a normal Si-Si bond near the interface between SiO2 and Si0.5Ge0.5(001) strained to the Si lattice constant (1.6 Å into the Si0.5Ge0.5 from interface 1, total charge 0, reaction: Si-Si + H2 → Si-H + H-Si) was studied in DFT (r2SCAN) (remark: one path at one site in one model; not checked against measurements), where its energy of the transition state relative to the final state equals 1.57 eV.
Within r²SCAN-D4//ωB97X-D3(BJ), Br atom elimination from Si(O)HBr upon gas-phase electron capture to leave the Si(O)H⁻ anion (remark: not checked against measurements) is found to have a thermochemical threshold Eth(0 K) of 1.92 eV.
a substrate-free HfO2 film 8 cation layers thick, cut parallel to the (100) plane of the tetragonal P42/nmc crystal (reference cell for hkl: 3.6 × 3.6 × 5.2 Å, adsorbate loading per face: 4 H2O per 37 Å²) was studied in r²SCAN on r²SCAN+rVV10 geometries (remark: not checked against measurements; it may have no barrier to the lower form; only metastable), where its total energy referenced to the bulk monoclinic (P21/c) crystal and isolated H2O molecules at T = 0 K equals -7.7 meV per cation.
Within HSE06 on r²SCAN geometries, a Zn atom (bonded to 5 O; 2.77 Å from the defect) at interstitial H (charge +1; as a hydroxyl; nearest metals Ga at 2.4 Å, Zn at 2.5 Å, Zn at 2.7 Å, Zn at 2.8 Å and Ga at 3.0 Å) in amorphous InGaZnO4 (remark: such values missed their lab check; a learned potential made the glass) is found to have a C_Q(⁶⁷Zn) of -35.0 MHz.
Within optB88-vdW//rev-vdW-DF2, Cl-adsorbed IrSi(011) (Si termination, axis order b < a < c) (supercell area of 1.57 nm²) (remark: not checked against measurements; the surface itself rearranges) is found to have a mean formation energy per adsorbate at 11.4 per nm², against Cl2(g) of -1.49 eV.
An N atom (in C8H27MoN4; bonded to H, 2 C and Mo; donating 2 H bonds to O; one of 3 alike) of reacted Mo(NMe2)4 (turned into C8H27MoN4 (with H3 from the slab, on O)) on (111) face of TiN with a full O adlayer, one-third H-capped, occupying the positions of the missing next N layer (surface coverage 1.08 nm⁻²) was studied in r²SCAN ΔSCF on r²SCAN+rVV10 geometries (remark: not checked against measurements; an idealized termination; other products may be lower), where its initial-state part of the N 1s shift (relative to N bonded to 2 C and Mo in gaseous Mo(NMe2)4, after adding the adsorbate-free surface's work function) equals 1.70 eV.
Within transition-state theory on ωB97M-V//PBE0-D3(BJ), the gas-phase reaction TaH5 + HF → TaH4F + H2 (remark: not checked against measurements; the reactants first form a complex; the barrier from the reactants' complex may be much higher; at the collision or kT/h limit) is found to have a log10(k′/s⁻¹), with k′ the pseudo-first-order rate constant at 100 Pa co-reactant and 200 °C of 7.0.
The reaction Si-C + NH3 → Si-NH2 + H-C of one molecule with one Si-C bond in amorphous organosilica (SiCOH) with a quarter of its siloxane linkages replaced by Si-CH2-Si (represented by Si32C16O48H32) (lowest among the bonds of this kind examined) was studied in rev-vdW-DF2 on r²SCAN+rVV10 geometries (remark: barely checked against measurements; the glass is a bond-switching model; probably about 0.2 eV too low, to judge by coupled cluster on molecules), where its transition-state energy relative to the gas-phase molecule and pristine glass equals 1.51 eV.
The reaction Ca* + 2 F* + CH3COOH(g) → Ca vacancy + CaF(CH3COO)(g) + HF(g) at a top Ca atom (originally bonded to 7 F) on CaF2 (111) surface (1.52 nm² supercell) was studied in RPBE//r²SCAN+rVV10 (remark: r2SCAN+rVV10 missed its lab check on which materials etch), where its energy change of the overall reaction per etched atom equals 4.47 eV.
Within DFT (PBEsol), the 4-formula-unit SrTiO3 perovskite supercell with 1 Hf substituted for Ti ((110)-oriented film under 0% epitaxial strain, P1 symmetry, pseudocubic axes a ≤ b, monodomain at 0 K and fixed strain) (remark: the same calculation in r2SCAN+rVV10 missed its lab check; a very soft mode makes the permittivity uncertain normal to the film; for one orientation of the dopants; the cell is polar, so this may be a frozen ferroelectric's response; omits the quantum motion that keeps real SrTiO3 non-polar) is found to have an isotropic average of the static dielectric tensor of 78.8, an out-of-plane ε(0) of 82.6, an a-axis static dielectric constant of 84.6, a static relative permittivity along the b axis of 97.6 and a zero-frequency relative permittivity for E ∥ c of 54.3.
Within HSE06 + Boltzmann transport with a constant mean free path, Sn2Hg2Sr (C2/m, #12) (r2SCAN-relaxed structure, b < c < a) (remark: not checked against measurements) is found to have a three-axis-averaged transverse orbital Δρ/ρ(0) at Bℓ = 100 T nm (ℓ the mean free path) of 3.8 %, a three-axis-averaged transverse orbital Δρ/ρ(0) at Bℓ = 1000 T nm (ℓ the mean free path) of 98 %, a longitudinal orbital MR (three-axis average, field × mean free path = 100 T nm) of 1.8 % and a longitudinal orbital MR (three-axis average, field × mean free path = 1000 T nm) of 29 %.
Within PBE0-D3(BJ)//ωB97X-D3(BJ), the gas-phase dissociative electron attachment e⁻ + SiMe2I2 → SiMe2I + I⁻ (remark: not checked against measurements) is found to have a thermochemical threshold Eth(0 K) of 0.29 eV.